First-principles data

HSE06 ΔSCF on r²SCAN+rVV10 geometries predicts that a Cl atom (bonded to Zr; one of 2 alike) of intact adsorbed ZrCl4 on pristine Si0.5Ge0.5(100) with buckled dimers in a p(2×2) arrangement (coverage = 0.82/nm2) (remark: its lab check passed, but had no case like this; one random arrangement of the alloy) has a Cl 2p3/2 binding energy (referenced to the vacuum level of the adsorbate-free surface, calibrated to one measured line) of 203.42 eV.
PBEsol ΔSCF on r²SCAN+rVV10 geometries predicts that a Cl atom (in Cl3Ti; bonded to Ti; one of 3 alike) of the adsorbed product of the step TiCl4 → TiCl3* + Cl* on bare Ag(111) (coverage 0.87 per nm²) (remark: its lab check passed, but had no case like this; the product may have lower forms) has a Cl 2p3/2 core-level binding energy (CLBE, Fermi-level reference, aligned to one measured peak) of 198.77 eV.
HSE06 ΔSCF gives an added Cl atom (bonded to 1 Si at 2.04 Å; 0.5 Å into the amorphous SiO2 from the interface) at a regular Si-Si bond with added Cl (charge 0; spin moment 1 μB; 1.0 Å into the Si from the interface) in a stack of model structure 2 for the SiO2-on-Si(001) system (remark: atoms' shifts narrowly missed their lab check; one small model of the interface; the mean of any spin-split line; the named bond stays whole, and another breaks) a Cl 2p3/2 BE (vs. Si VBM, calibrated to one measured peak) of 198.73 eV.
PBEsol ΔSCF on r²SCAN+rVV10 geometries predicts that a Cl atom (bonded to 2 Al of the surface) of reacted ClF3 (split into Cl (on Al) and 3 × F (on Al)) on bare Al(111) (coverage 0.91 per nm²) (remark: its lab check passed, but had no case like this; other products may be lower) has a Cl 2p3/2 core-level binding energy (CLBE, Fermi-level reference, aligned to one measured peak) of 199.31 eV.
r²SCAN ΔSCF on HSE06+D3(BJ) geometries predicts that an added Cl atom (bonded to 2 Hf at 2.47 to 2.64 Å with an angle of 92°; 0.9 Å into the amorphous HfO2 from the interface) at an O dangling bond (backed by two Hf) with Cl in place of the O (charge 0; 0.9 Å into the amorphous HfO2 from the interface) in a stack of a-HfO2-coated WSe2 monolayer (remark: atoms' shifts narrowly missed their lab check; one small model of the interface) has a Cl 2p3/2 core binding energy relative to EV of monolayer WSe2, with one-line calibration to experiment of 198.19 eV.
RPBE ΔSCF on r²SCAN+rVV10 geometries predicts that a Cl atom (in Cl4W; bonded to W) of the adsorbed product of the step WCl5 → WCl4* + Cl* on pristine Pd(111) (coverage = 0.95/nm2) (remark: its lab check passed, but had no case like this; the product may have lower forms) has a Cl 2p3/2 core-level binding energy (CLBE, Fermi-level reference, aligned to one measured peak) of 198.15 eV.
PBEsol ΔSCF on r²SCAN+rVV10 geometries predicts that a Cl atom (in Cl4W; bonded to W, and to Hf of the surface; Cl-W 2.44 Å, Cl-surface Hf 2.73 Å; one of 2 alike) of the adsorbed product of the step O-H* + WCl5 → O-WCl4* + HCl on monoclinic HfO2(-111) hydroxylated to 2.3 bridged and 2.3 terminal OH groups/nm² (coverage = 0.76/nm2) (remark: its lab check passed, but had no case like this; the product may have lower forms) has a Cl 2p3/2 binding energy (referenced to the vacuum level of the adsorbate-free surface, calibrated to one measured line) of 203.96 eV.
r²SCAN ΔSCF on r²SCAN+rVV10 geometries gives a Cl atom (in Cl3Ti; bonded to Ti; one of 3 alike) of the adsorbed product of the step TiCl4 → TiCl3* + Cl* on pristine Au(111) (coverage = 0.86/nm2) (remark: its lab check passed, but had no case like this; the real surface's full reconstruction is left out; the product may have lower forms) a Cl 2p3/2 core-level binding energy (CLBE, Fermi-level reference, aligned to one measured peak) of 198.19 eV.
HSE06 ΔSCF on r²SCAN+rVV10 geometries predicts that a Cl atom (bonded to B) of intact adsorbed BCl3 on bare amorphous Al2O3 substrate (coverage = 0.90/nm2) (remark: its lab check passed, but had no case like this; one small patch, and a learned potential made the glass; at best metastable, as a reacted form is lower; a bond of the surface opens) has a Cl 2p3/2 binding energy (referenced to the vacuum level of the adsorbate-free surface, calibrated to one measured line) of 205.18 eV.
PBEsol ΔSCF on r²SCAN+rVV10 geometries gives a Cl atom (bonded to Mo, and to Si of the surface; one of 2 alike) of intact adsorbed MoOCl4 on bare CoSi2(111), ending in a Si-Co-Si trilayer (coverage 0.91 per nm²) (remark: its lab check passed, but had no case like this; partly dissociated, with a bond stretched by over 18%; at best metastable, as a reacted form is lower) a Cl 2p3/2 core-level binding energy (CLBE, Fermi-level reference, aligned to one measured peak) of 198.79 eV.
HSE06 ΔSCF on r²SCAN+rVV10 geometries gives a Cl atom (bonded to As and In of the surface) of reacted ClF3 (split into Cl (on As and In), F (on Ga), F (on In) and F (on Ga and In)) on bare In0.5Ga0.5As (110) substrate (coverage = 0.69/nm2) (remark: its lab check passed, but had no case like this; the alloy is an ordered stand-in; other products may be lower) a Cl 2p3/2 binding energy (referenced to the vacuum level of the adsorbate-free surface, calibrated to one measured line) of 203.77 eV.
PBEsol ΔSCF on r²SCAN+rVV10 geometries predicts that a Cl atom (in Cl4Si2; bonded to Si; one of 2 alike) of reacted Si2Cl6 (split into Cl4Si2 (on Ga and N) and 2 × Cl (on Ga)) on bare GaN(10-10) (coverage 1.01 per nm²) (remark: its lab check passed, but had no case like this; other products may be lower) has a Cl 2p3/2 binding energy (referenced to the vacuum level of the adsorbate-free surface, calibrated to one measured line) of 205.01 eV.
HSE06 ΔSCF gives an added Cl atom (bonded to 1 Zn at 2.36 Å and 1 Al at 2.49 Å with an angle of 141°; 0.5 Å into the amorphous InGaZnO4 from the interface) at an O vacancy with added 2 Cl (charge +2; 1.2 Å into the amorphous InGaZnO4 from the interface) in a stack of a-Al2O3 on a-InGaZnO4 (remark: atoms' shifts narrowly missed their lab check; one small model of the interface; includes a wider rearrangement of the stack) a Cl 2p3/2 BE vs. amorphous InGaZnO4 VBM (calibrated to one measured line) of 196.46 eV.
HSE06 ΔSCF on r²SCAN+rVV10 geometries predicts that a Cl atom (bonded to Cl, and to Ga of the surface) of intact adsorbed Cl2 on bare GaAs (110) substrate (coverage = 0.74/nm2) (remark: its lab check passed, but had no case like this; at best metastable, as a reacted form is lower; less sure, as electrons probably drifted into a level that the hole pulls down) has a Cl 2p3/2 binding energy (referenced to the vacuum level of the adsorbate-free surface, calibrated to one measured line) of 204.02 eV.
HSE06 ΔSCF on r²SCAN+rVV10 geometries gives a Cl atom (bonded to Cl) of intact adsorbed Cl2 on clean anatase-TiO2(101) slab (coverage = 0.86/nm2) (remark: its lab check passed, but had no case like this; less sure, as electrons probably drifted into a level that the hole pulls down) a Cl 2p3/2 binding energy (referenced to the vacuum level of the adsorbate-free surface, calibrated to one measured line) of 206.73 eV.
r²SCAN ΔSCF on HSE06 geometries predicts that an added Cl atom (bonded to 1 Si at 2.07 Å; 1.5 Å into the amorphous SiO2 from the Si0.75Ge0.25/SiO2 interface at the channel's upper face) at a Si dangling bond (backed by two Si and one Ge) with added Cl (charge 0; 0.5 Å into the amorphous SiO2 from the Si0.75Ge0.25/SiO2 interface at the channel's upper face) in a stack of HfO2/SiO2 on Si0.75Ge0.25(001) pseudomorphically strained to Si (remark: atoms' shifts narrowly missed their lab check; one small model of the interface; the alloy is an ordered stand-in) has a Cl 2p3/2 line position on the binding-energy scale (Si0.75Ge0.25 VBM at zero, calibrated to one measured line) of 198.94 eV.
HSE06 ΔSCF on r²SCAN+rVV10 geometries predicts that a Cl atom (in C3H9ClSbSiTe; bonded to Sb) of the adsorbed product of the step O-SbCl2* + Te(SiMe3)2 → O-SbCl(Te(SiMe3))* + SiMe3Cl (earlier: SbCl3 binds at O-H and loses Cl as HCl) on α-cristobalite SiO2(101) with 4.9 single silanols per nm² (coverage 0.61 per nm²) (remark: its lab check passed, but had no case like this; the product may have lower forms; less sure, as electrons probably drifted into a level that the hole pulls down) has a Cl 2p3/2 binding energy (referenced to the vacuum level of the adsorbate-free surface, calibrated to one measured line) of 204.28 eV.
r²SCAN ΔSCF on r²SCAN+rVV10 geometries gives a Cl atom (bonded to W, and to 2 Rh of the surface; one of 2 alike) of intact adsorbed WCl5 on pristine Rh(111) (coverage = 1.01/nm2) (remark: its lab check passed, but had no case like this; includes a rearrangement of the slab; may be in another magnetic state; at best metastable, as a reacted form is lower) a Cl 2p3/2 core-level binding energy (CLBE, Fermi-level reference, aligned to one measured peak) of 198.49 eV.
PBEsol ΔSCF on r²SCAN+rVV10 geometries predicts that a Cl atom (in Cl5Si2; bonded to Si; accepting an H bond from S; one of 5 alike) of the adsorbed product of the step S-H* + Si2Cl6 → S-Si(SiCl3)Cl2* + HCl (SiCl3 = trichlorosilyl) on zinc-blende ZnS(110) at 1 ML H2S (one per top Zn), a third of it split into SH and H (coverage = 0.82/nm2) (remark: its lab check passed, but had no case like this; the surface is metastable, as it has a lower form; the product may have lower forms) has a Cl 2p3/2 binding energy (referenced to the vacuum level of the adsorbate-free surface, calibrated to one measured line) of 204.72 eV.